Simulation summary

Cr4Cd2CAs (P-3m1) / PET-OMat-S (machine-learned potential) (remark: not the ground state; doubtful: it relaxed to a cell whose proportions differ from the given one's by over 8%) / C44 48.95 GPa / Hill-averaged Poisson ratio 0.215 / longitudinal sound speed in the polycrystalline material 4.198 km/s / transverse acoustic velocity v<sub>T</sub> in polycrystalline form 2.528 km/s / Debye temperature from elastic wave velocities 337.4 K
Al<sub>4</sub>NiRhRu<sub>2</sub> (P4mm, no. 99) / PET-OMat-S (machine-learned potential) / C44 107.7 GPa / Hill-averaged Poisson ratio 0.267 / longitudinal sound speed in the polycrystalline material 6.512 km/s / transverse acoustic velocity v<sub>T</sub> in polycrystalline form 3.671 km/s / Debye temperature from elastic wave velocities 514.5 K
ZrCo2P2 (P-3m1) / MACE-MPA-0 (machine-learned potential) / C44 97.50 GPa / Hill-averaged Poisson ratio 0.289 / longitudinal sound speed in the polycrystalline material 6.266 km/s / transverse acoustic velocity v<sub>T</sub> in polycrystalline form 3.412 km/s / Debye temperature from elastic wave velocities 469.0 K
Ir<sub>5</sub>Ni<sub>3</sub> (I-4m2, no. 119) / MACE-MPA-0 (machine-learned potential) / C44 156.5 GPa / Hill-averaged Poisson ratio 0.313 / longitudinal sound speed in the polycrystalline material 5.273 km/s / transverse acoustic velocity v<sub>T</sub> in polycrystalline form 2.752 km/s / Debye temperature from elastic wave velocities 386.5 K
CaMgC2N4 (R-3m) / PET-OMat-S (machine-learned potential) / C44 5.95 GPa / Hill-averaged Poisson ratio 0.378
CuH<sub>4</sub>NTe<sub>4</sub>W (I-4, no. 82) / MACE-MPA-0+D3(BJ) (machine-learned potential) / C44 6.93 GPa / Hill-averaged Poisson ratio 0.349
AgBaGaMg (R3m, no. 160) / PET-OMAD-S (machine-learned potential) / C44 7.34 GPa / Hill-averaged Poisson ratio 0.315 / longitudinal sound speed in the polycrystalline material 3.197 km/s / transverse acoustic velocity v<sub>T</sub> in polycrystalline form 1.663 km/s / Debye temperature from elastic wave velocities 183.4 K
Cu<sub>2</sub>MgN<sub>4</sub>W (I-42m, no. 121) / PET-MAD-S 1.6 (machine-learned potential) / C44 60.82 GPa / Hill-averaged Poisson ratio 0.362 / longitudinal sound speed in the polycrystalline material 5.439 km/s / transverse acoustic velocity v<sub>T</sub> in polycrystalline form 2.529 km/s / Debye temperature from elastic wave velocities 372.4 K